Task: estimate the transition-state theory on optB88-vdW//r2SCAN+rVV10 result for tetraisopropoxohafnium adsorbed on a full inhibitor layer of bis(dimethylamino)dimethylsilane (bound by SiMe2(NMe2)2 + H* → SiC4H12N* + C2H7N; 1.7 per nm²) on amorphous HfO2 with 6.7 OH per nm² (1.19 nm² cell) (remark: not checked against measurements; crowded by its periodic images; one patch of a glass that a learned potential made; with estimated vibrations).
Answer: Arrhenius activation energy of molecular desorption (250 °C) 1.29 eV, log10 of the rate constant of molecular desorption in s⁻¹ (150 °C) 4.5, log10 of the rate constant of molecular desorption in s⁻¹ (250 °C) 7.4 and log10 of the rate constant of molecular desorption in s⁻¹ (350 °C) 9.4